DFT results

Crystal, System, Functional, Remark, ²⁹Si principal hyperfine coupling constant (smallest in magnitude) [MHz], ²⁹Si principal hyperfine coupling constant (intermediate in magnitude) [MHz], ²⁹Si A-tensor eigenvalue of greatest magnitude [MHz]
Si, "Cu in an interstitial position neighboring a substitutional Zn impurity, charge 0, spin 1/2, about Cs symmetry, nucleus: Si with 3 Si at 2.34 to 2.36 Å, 1 Zn at 2.42 Å and 1 Cu at 2.64 Å, 3.93 Å from the atom with the most spin", DFT-HSE06, "rough, as it's sensitive to the k-mesh; the isotropic part lacks core polarization", 9.13, 11.3, 12.2